Calculated properties

amorphous SiO₂ with 4.1 OH/nm², band of the rock of CH2 bonded to C and Si (mixed with the rock of CH3 bonded to C; one mode per cell) at the reacting site after the step O-H* + Si(nPr)Cl3 → O-Si(nPr)Cl2* + HCl, supercell cross-section 1.5 nm²; DFT (PBEsol) (remark: not checked against measurements; one small patch, and a learned potential made the glass; the product may have lower forms); surface-normal component of the infrared intensity per cell 0.0 km/mol